{"compound": "β-Si3N4(0001) with F and NH coverages of 6.0 and 6.0 nm⁻²", "system": "etch step (*N)2(*NH)SiF + H2O(g) → (*N)(*NH)SiF(OH) + *NH (H2O breaking the Si-N back bond (to *N)), cell area 1.50 nm²", "method": "r²SCAN+rVV10", "remark": "one edge is a state of the slab's back", "E_HOMO (slab, before reaction, vs. vacuum) [eV]": -6.26, "slab LUMO energy vs. vacuum before the reaction step [eV]": -1.67}
{"compound": "Ge(100)-2×1 with the dangling bond of every dimer atom saturated by one H", "system": "etch step (*Ge)2(*GeH)Ge(OCH3) + H2O(g) → (*Ge)2Ge(OCH3)(OH) + *GeH2 (H2O breaking the Ge-Ge dimer bond), cell area 1.28 nm²", "method": "r²SCAN+rVV10", "remark": "its k-points omit Γ, so the gap may be too wide", "E_HOMO (slab, before reaction, vs. vacuum) [eV]": -5.00, "slab LUMO energy vs. vacuum before the reaction step [eV]": -3.62}
{"compound": "α-cristobalite SiO2(101) with 4.9 NH2 per nm²", "system": "reaction N-H* + ZrCp(NMe2)3 → N-Zr(C5H5)(NMe2)2* + HNMe2 (first ligand exchange), 1.63 nm² cell", "method": "r²SCAN+rVV10", "remark": "the surface is metastable, as it has a lower form", "pre-reaction HOMO level of the slab relative to E_vac [eV]": -5.93, "energy of the slab's lowest unoccupied state relative to the vacuum level before reaction [eV]": -0.50, "transition-state shift in the cell's outward dipole with respect to the surface before the reaction step [e Å]": -0.34, "Hirshfeld (stockholder) charge of the reacting H atom in the transition structure [e]": 0.05}
{"compound": "Si(100)-(2×1), with one H on each dimer atom", "system": "etch step (*Si)2(*SiH)Si• + CHF3(g) → (*Si)2(*SiH)SiF + CHF2(g) (the dangling bond taking F from CHF3), 1.18 nm² cell", "method": "r²SCAN+rVV10", "remark": "its k-points omit Γ, so the gap may be too wide", "E_HOMO (slab, before reaction, vs. vacuum) [eV]": -5.10, "slab LUMO energy vs. vacuum before the reaction step [eV]": -3.97, "E_HOMO − E_vac of the slab (after the step, any gaseous product desorbed) [eV]": -5.44}
{"compound": "hydroxylated α-Al2O3(0001), with 15.3 bridging OH per nm²", "system": "reaction O-H* + O-Zr(NEtMe)3* → (O)2Zr(NEtMe)2* + HNEtMe (later ligand exchange; following O-H* + Zr(NEtMe)4 → O-Zr(NEtMe)3* + HNEtMe; the grafted Zr is bonded to one O and two OH of the surface), 1.37 nm² cell", "method": "r²SCAN+rVV10", "pre-reaction HOMO level of the slab relative to E_vac [eV]": -4.56, "energy of the slab's lowest unoccupied state relative to the vacuum level before reaction [eV]": -0.84, "transition-state shift in the cell's outward dipole with respect to the surface before the reaction step [e Å]": 0.10}
{"compound": "(2×1) Si0.5Ge0.5(100) with one hydrogen atom chemisorbed on each atom of the surface dimers", "system": "etch step (*Ge)2(*GeH)SiF + HF(g) + H2O(g) → (*Ge)(*GeH)SiF2 + *GeH + H2O(g) (HF breaking the Si-Ge back bond, with H2O as the proton's relay), Si site with initial bond lengths Si-F 1.61 Å and Si-Ge 2.38, 2.39, 2.45 Å, breaking the 2.39 Å bond, 1.22 nm² cell", "method": "r²SCAN+rVV10", "remark": "its k-points omit Γ, so the gap may be too wide; one random arrangement of the alloy", "E_HOMO (slab, before reaction, vs. vacuum) [eV]": -5.23, "slab LUMO energy vs. vacuum before the reaction step [eV]": -3.58, "E_HOMO − E_vac of the slab (after the step, any gaseous product desorbed) [eV]": -5.38, "lowest unoccupied energy level of the slab relative to vacuum after the reaction step and removal of any gaseous product [eV]": -3.63}
{"compound": "H-covered AlN(000-1)", "system": "reaction NH2(g) + H* → NH3(g) (abstraction by a radical) at a surface N atom, 0.75 ML H (per top-layer atom), cell area 1.00 nm²", "method": "r²SCAN+rVV10", "remark": "its k-points omit Γ, so the gap may be too wide", "pre-reaction HOMO level of the slab relative to E_vac [eV]": -4.28, "energy of the slab's lowest unoccupied state relative to the vacuum level before reaction [eV]": -0.69, "E_HOMO − E_vac of the slab after the reaction step with any gaseous product removed [eV]": -4.45}